Calculated properties

When a complex of a F-on-O substitution and a N-on-O substitution (F(O)–N(O)) in A-type La2O3 (charge state 0, on the O site with 6 La neighbors at 2.73 Å and the O site with 4 La neighbors at 2.37–2.45 Å) is calculated with DFT (r2SCAN), the mean Bader charge per atom for 2 La atoms lying 2.1 Å from the defect center is 2.01 e, the La Bader charge (one atom, 2.9 Å from the defect center) is 2.08 e, the Bader charge on a single La atom at 3.5 Å from the defect centre, the lower of 2 distinct values there is 2.02 e, the Bader charge on a single La atom at 3.5 Å from the defect centre, the higher of 2 distinct values there is 2.09 e, the mean Bader charge per atom for 2 O atoms lying 3.6 Å from the defect center is -1.36 e and the mean Bader charge per atom for 2 O atoms lying 3.7 Å from the defect center is -1.37 e. When a P-on-Si substitution (P(Si)) in zircon (ZrSiO4) (N↑ − N↓ equivalent to 1 μB at q = -2 and 0 μB at q = -3, higher-lying local minimum at q = -2) is calculated with DD-r²SCAN (remark: it has rearranged away from the named sites; one charge is never the lowest (negative U); such values missed their lab check), the vertical optical emission energy, conduction band to defect, charge -2 before capture is 0.22 eV, the optical ionization energy (vertical) for electron detrapping from charge -3 is 3.42 eV, the vertical emission energy for radiative capture of a hole by the defect in charge state -3 is 4.26 eV and the vertical photoionization energy for hole emission from charge state -2 is 7.46 eV. When the gas-phase dissociation Co(vtms)(CO)(NO)⁻ → Co(vtms)(CO)⁻ + NO (vtms: vinyltrimethylsilane) is calculated with ωB97M-V//ωB97X-D3(BJ) (remark: not checked against measurements; the double hybrid and the other functionals disagree; spin-contaminated; a ground state's spin is unsure), the reaction energy for dissociation at 0 K is 2.03 eV. We ran r²SCAN+rVV10 on the reaction NH3(g) + H* → NH2* + H2(g) (exchange with a surface group; the two bonds swap partners) at a surface Si atom on H-covered 4H-SiC(11-20) (1.07 nm² cell) (remark: its k-points omit Γ, so the gap may be too wide) and found that its vacuum-referenced highest occupied level of the unreacted slab is -5.60 eV, its pre-reaction slab LUMO (vs. vacuum) is -1.64 eV and its top of the slab's occupied states referenced to vacuum after the step once any gaseous product has left is -5.33 eV. We ran rev-vdW-DF2 on the decomposition of chemisorbed or physisorbed H2O to surface-bound OH and H on Hf/N-terminated HfN(100) (remark: this method missed its lab check) and found that its activation energy from the adsorbed reactant is 0.36 eV and its TS energy vs. gas-phase reactant is -0.42 eV. When an overlayer of NO on Al-terminated NiAl(100) (simulation cell of 1.0 nm² in the surface plane) is calculated with r²SCAN+rVV10//rev-vdW-DF2 (remark: not checked against measurements; may be too high, as it was run without spin), the average binding energy per adsorbate at 1.0 per nm², with negative meaning bound is -4.09 eV, the average binding energy per adsorbate at 3.0 per nm², with negative meaning bound is -3.98 eV and the average binding energy per adsorbate at 6.0 per nm², with negative meaning bound is -3.97 eV. When a Sb-on-Si substitution (Sb(Si)) in sinoite (Si2N2O) (N↑ − N↓ equivalent to 1 μB at q = -2 and 0 μB at q = -3, higher-lying local minimum at q = -2) is calculated with DFT (r2SCAN) (remark: one charge is never the lowest (negative U); the same atoms are lower as another defect; such energies were too low in their lab check), the optical ionization energy (vertical) for electron detrapping from charge -3 is 2.24 eV and the vertical emission energy for radiative capture of a hole by the defect in charge state -3 is 3.38 eV. We ran r²SCAN+rVV10//rev-vdW-DF2 on H2* → 2 H* on I-precovered Mo(321) (6.3 I/nm²) (simulation cell of 1.11 nm² in the surface plane) (remark: not checked against measurements; an adsorbed state may be short-lived) and found that its reaction energy with each species adsorbed separately is -1.40 eV.